Pt5InP in #123 / DFT-r2SCAN / heat of formation: -0.5 eV atom⁻¹